When NbW3Se5Te3 in Cm (+3% isotropic strain within the (100) plane) is calculated with PBE+D3(BJ), the longest center-to-vertex distance in the Te coordination polyhedron is 2.738 Å and the lattice strain Δd/d0 of the (100) planes is -1.466 %.
When Ge2SnSe2Te in Imm2 is calculated with DFT (PBEsol), the longest center-to-vertex distance in the Te coordination polyhedron is 3.244 Å.
We ran DFT (PBEsol) on MnCoTe2 in Pmma (-3% isotropic strain within the (001) plane) and found that its longest center-to-vertex distance in the Te coordination polyhedron is 2.678 Å and its lattice strain Δd/d0 of the (001) planes is 1.728 %.
When NbPtTe4 in P2/m (at 4.5 GPa) is calculated with r2SCAN+D3(BJ), the longest center-to-vertex distance in the Te coordination polyhedron is 2.771 Å and the relative volume variation is -8.459 %.
When ordered FeS0.25Te0.75 in Pmm2 is calculated with DFT (PBEsol), the longest center-to-vertex distance in the Te coordination polyhedron is 2.554 Å.
When tungsten(IV) telluride (WTe2) in Pmn2_1 is calculated with PBE+D3(BJ), the longest center-to-vertex distance in the Te coordination polyhedron is 2.814 Å.
When ordered CdS0.5Se0.25Te0.25 in Pm (at 2 GPa) is calculated with DFT (PBEsol), the longest center-to-vertex distance in the Te coordination polyhedron is 2.769 Å and the relative volume variation is -3.462 %.
When Cd3SSeTe in Imm2 (+2% biaxial strain in the (001) plane) is calculated with DFT (PBE), the longest center-to-vertex distance in the Te coordination polyhedron is 2.836 Å and the lattice strain Δd/d0 of the (001) planes is -2.863 %.